DFT results

[DFT (PBE)] AlRu, (110) thin film, approximately 11 Å thick: density of states within about 0.2 eV of the Fermi energy = 1.004 states/eV per atom
[DFT (PBEsol)] TiNbO4, (100) film, about 13 Å thick ({110} on the underlying tetragonal axes), with S for the outermost O: mean nearest-neighbor separation = 1.971 Å, thickness excluding van der Waals radii = 14.07 Å, nearest-neighbour distance from a substitution site to the rest of the slab = 2.283 Å
[HSE06+D3(BJ)] γ-CuI, (110) surface, 8.4 Å slab: conduction band minimum below the vacuum level = 2.5 eV [lab value: CuI (F-43m): electron affinity 3 eV]
[DFT (PBEsol)] Mg₃O₄Zn [Pm3̄m, #221]: volume per atom = 9 Å³/atom